Calculated properties

diamond cubic Si (space group Fd-3m), Ge on Si's site next to Zn on Si's site, charge -1, spin 1/2, about Cs symmetry, nucleus: Si with 4 Si at 2.36 Å, 5.91 Å from the atom with the most spin, mean of 2 alike | HSE (remark: sensitive to the k-mesh; the isotropic part lacks core polarization) | eigenvalue of A(²⁹Si) closest to zero: -4.82 MHz | intermediate-magnitude principal value of the ²⁹Si hyperfine tensor: -5.16 MHz | largest-magnitude principal value of the ²⁹Si hyperfine tensor: -10.7 MHz